At the hybrid DFT (HSE06) level, B on Ga's site next to Mn on Ga's site in wurtzite GaN (P63mc) (charge +2, spin 1, about Cs symmetry, nucleus: Ga with 4 N at 1.93 to 2.03 Å, 3.19 Å from the atom with the most spin, mean of 2 alike) (remark: the isotropic part lacks core polarization) shows a gallium-69 contact hyperfine constant of 27.7 MHz and an anisotropic part (A∥ − a_iso)/2 of the ⁶⁹Ga hyperfine interaction of 1.91 MHz.